First-principles data

HISS gives interstitial Ru in α-Al2O3 [R-3c] (net spin 1 μB at charge +1 and 2 μB at charge 0) (remark: the spin is unsure; such values missed their lab check) a luminescence band width at 0 K for capture of a hole by the defect with charge 0 of 0.78 eV.